{"formula": "α-aluminum(III) oxide", "case": "Be substitutional on Al, charge +1, spin 1, about C1 symmetry, nucleus: Be with 3 O at 1.58 to 1.60 Å, part of the defect, 2.8 Å from the atom with the most spin", "xc": "r2SCAN on HSE06 geometries", "isotropic ⁹Be hyperfine coupling a [MHz]": 0.21, "axial ⁹Be hyperfine coupling b (A∥ = a + 2b) [MHz]": -0.22, "quadrupole coupling eQVzz/h of ⁹Be [MHz]": 2.05, "net spin on the atom (in its Voronoi cell) [electrons]": -0.003}
{"formula": "silanol-terminated SiO2(101) in the α-cristobalite structure, α_OH = 4.9 OH/nm² (single silanols only)", "case": "reaction O-Mn(iPr-amd)* + N2H4 → O-Mn(NHNH2)* + HiPr-amd (co-reactant's ligand exchange; following O-H* + Mn(iPr-amd)2 → O-Mn(iPr-amd)* + HiPr-amd; the grafted Mn is bonded to one O and one OH of the surface; iPr-amd = N,N'-diisopropylacetamidinato), 1.63 nm² cell", "xc": "transition-state theory on r2SCAN+rVV10", "remark": "this method missed its lab check on barriers; a barrierless path may exist; a lower path may exist; the products lie above the transition state", "log10 of the rate of crossing the barrier in s⁻¹ (from the gas at 1 Torr, per free site, 400 °C)": 4.5, "log10 of the rate constant of crossing the barrier in s⁻¹ (from the adsorbed state, 100 °C)": 4.8, "log10 of the rate constant of crossing the barrier in s⁻¹ (from the adsorbed state, 200 °C)": 6.4, "log10 of the rate constant of crossing the barrier in s⁻¹ (from the adsorbed state, 300 °C)": 7.5, "log10 of the rate constant of crossing the barrier in s⁻¹ (from the adsorbed state, 400 °C)": 8.3}